Calculated properties

At the rigid-ion Morse (force field) level, BaSr2O3 (space group Immm, orthorhombic) shows a cell volume per atom of 18.3 Å3/atom. At the mTASK level, GaBN2 (space group P3m1, trigonal) shows a computed lowest direct bandgap of 4.478 eV. According to HSEsol, the (010) surface of TiVO4 (space group Imm2, orthorhombic) (7.5 Å thin film) has an E_vac − E_VBM of 5.76 eV. At the hybrid DFT (HSE06) level, HfZrNb2Se6Te2 (space group Pm, monoclinic) shows a computed VBM–CBM gap of 0.00 eV.